Compound & System & Theory & Remark & Zr 3d5/2 XPS binding energy referred to the vacuum level of the surface before adsorption and calibrated to a single measured peak [eV] \\
\hline
bare ($\bar{1}$11) surface of monoclinic ZrO$_2$ & surface Zr atom (bonded to 6 O, and to F of the adsorbate; 0.9 Å below the adsorbate-free surface's top heavy atom; one of 3 alike) beside reacted WF6 (split into F5W (on O and Zr) and F (on Zr)), surface coverage 0.75 nm⁻² & r2SCAN ΔSCF on r2SCAN+rVV10 geometries & its lab check passed, but had no case like this; its calibration, in a metal, may not carry over; other products may be lower; less sure for a transition metal in a compound & 187.00 \\